Calculated properties

| Compound | Symmetry | System | Functional | Surface energy σ [J m⁻²] |
|---|---|---|---|---|
| PdAu$_2$Sn$_4$(1 1 0) surface | C2/m, monoclinic | thickness t = 3.9 Å | MACE-MPA-0 (machine-learned potential) | 0.54 |